First-principles data

GGA-PBEsol run on TiPd2 (space group I4/mmm, #139), Zr incorporated on the Ti sublattice (Zr_{Ti}), on 1 of 9 sublattice sites finished: substitution energy = -0.2 eV
PET-OMat-S (machine-learned potential) run on Zr5Ge3 (space group P63/mcm, #193), Sb incorporated on the Ge sublattice (Sb_{Ge}), on 1 of 12 sublattice sites finished: substitution energy = 0.4 eV
r²SCAN run on HfAu5Zn4 (space group P4/mmm, #123), Hg incorporated on the Zn sublattice (Hg_{Zn}) (site 1 of 2), on 1 of 16 sublattice sites finished: substitution energy = 0.8 eV
GGA-PBEsol run on VPd5As (space group P4/mmm), P substituting for As, 1 in 4 finished: substitution energy = -0.6 eV
GGA-PBEsol run on Ti6GaSi (space group P-6m2), As substituting for Si, 1 in 6 finished: substitution energy = -0.1 eV
rVV10 run on ZrNb2MoS8 (space group P3m1, #156), Cr incorporated on the Nb sublattice (Cr_{Nb}) (site 1 of 2), on 1 of 6 sublattice sites finished: substitution energy = 1.5 eV
HSE run on delafossite YCuO2 (space group R-3m), Cd substituting for Cu, 1 in 7 (remark: doubtful: it includes the strain energy of another functional's geometry) finished: substitution energy = 1.6 eV
r2SCAN+rVV10 run on monoclinic Ga2S3 (space group Cc), Hg substituting for Ga (site 1 of 2), 1 in 16 (remark: doubtful: it includes the strain energy of another functional's geometry) finished: substitution energy = 2.6 eV
r²SCAN run on Mg2LaAg (space group F-43m, #216), Zn incorporated on the Mg sublattice (Zn_{Mg}) (next to 4 Ag and 4 Mg), on 1 of 16 sublattice sites finished: substitution energy = 0.3 eV
rMS-RPBEl run on TiMo4 (space group R-3m, #166), Sc incorporated on the Ti sublattice (Sc_{Ti}), on 1 of 7 sublattice sites (remark: doubtful: it includes the strain energy of another functional's geometry) finished: substitution energy = 1.1 eV
r2SCAN+D3(BJ) run on Sb2S2Te (space group R3m, #160), Bi incorporated on the Sb sublattice (Bi_{Sb}) (next to 3 S and 3 Te), on 1 of 14 sublattice sites (remark: doubtful: the cells may differ in a second way, such as a distortion that only some of them made, so their differences needn't come from the stated change) finished: substitution energy = -0.6 eV
r2SCAN+rVV10 run on Cs2LiBi (space group Cmcm, #63), As incorporated on the Bi sublattice (As_{Bi}), on 1 of 8 sublattice sites finished: substitution energy = 0.0 eV
HSE run on Ta2Nb10Sn3As (space group Pmmm), Pb substituting for Sn (next to 10 Nb and 2 Ta), 1 in 6 finished: substitution energy = 1.1 eV
GGA-PBEsol run on Ga3AlP4 (space group I-42m, #121), Ge incorporated on the Ga sublattice (Ge_{Ga}) (site 2 of 2), on 1 of 15 sublattice sites finished: substitution energy = 1.6 eV
optB88-vdW run on TiMoGe4 (space group C2/m), Sc substituting for Ti, 1 in 6 (remark: doubtful: it includes the strain energy of another functional's geometry) finished: substitution energy = -0.1 eV
vdW-DF-cx run on Hf3CuGa3 (space group C2/m, #12), Ta incorporated on the Hf sublattice (Ta_{Hf}) (9-fold site), on 1 of 18 sublattice sites (remark: doubtful: it includes the strain energy of another functional's geometry) finished: substitution energy = 0.9 eV
r2SCAN+D3(BJ) run on cubic BaSi2, In incorporated on the Si sublattice (In_{Si}), on 1 of 16 sublattice sites (remark: doubtful) finished: substitution energy = 0.2 eV
r²SCAN run on PdSe2 (space group Pa-3, #205), Mg incorporated on the Pd sublattice (Mg_{Pd}), on 1 of 8 sublattice sites finished: substitution energy = -1.7 eV
r2SCAN+rVV10+SOC run on Y7Co2Te2 (space group Imm2, #44), S incorporated on the Te sublattice (S_{Te}) (8-fold site), on 1 of 6 sublattice sites (remark: doubtful: it includes the strain energy of another functional's geometry) finished: substitution energy = -0.9 eV
GGA-PBEsol run on HgAsP (space group R3m), Se substituting for P, 1 in 16 (remark: doubtful) finished: substitution energy = 0.2 eV
r²SCAN run on YScSb2 (space group R-3m, #166), Ge incorporated on the Sb sublattice (Ge_{Sb}), on 1 of 14 sublattice sites finished: substitution energy = 1.1 eV
GGA-PBEsol run on AuAg2 (space group P-62m, #189), Pd incorporated on the Au sublattice (Pd_{Au}) (site 1 of 2), on 1 of 9 sublattice sites finished: substitution energy = -0.1 eV
PET-OMat-S (machine-learned potential) run on Y2CuAl3 (space group P3m1, #156), Zn incorporated on the Cu sublattice (Zn_{Cu}), on 1 of 4 sublattice sites finished: substitution energy = -0.3 eV
GGA-PBEsol run on Hf2PdCu (space group P4/mmm, #123), Zr incorporated on the Hf sublattice (Zr_{Hf}), on 1 of 16 sublattice sites finished: substitution energy = 0.0 eV